First-principles data

initially clean, unterminated 4H-SiC(11-20) after adsorbing 7.5 nm⁻² of I, simulation cell with a 1.07 nm² cross-section parallel to the surface; r²SCAN+rVV10 (remark: from a provisional projection); mean ICOHP of the intact Si–C back bonds before modification, for surface Si bonded to 1 I of the added atoms: -8.54 eV; final-state average ICOHP of the unbroken back bonds to C of surface Si atoms having 1 added I neighbors: -7.63 eV